Calculated properties

polar orthorhombic (Pca21) Hf0.5Zr0.5O2 with K on 6.25% of the cation sites and compensating vacancies on 4.69% of the O sites, fully relaxed, single Hf15Zr15K2O61 SQS by r2SCAN+rVV10 (remark: a more distorted form of the stress-free polar phase is lower) → effective coordination number of K 6.3, mean bond length of potassium atoms 2.600 Å, effective coordination number of Hf 6.6, mean bond length of hafnium atoms 2.124 Å, effective coordination number of Zr 6.3, mean bond length of zirconium atoms 2.131 Å